First-principles data

Q: What does r2SCAN give for KCuZnTe<sub>2</sub> (Pnma) (elements: Cu and K) (remark: another defect is cheaper)?
A: The ΔE for the lowest-energy Cu↔K site swap is 2.65 eV.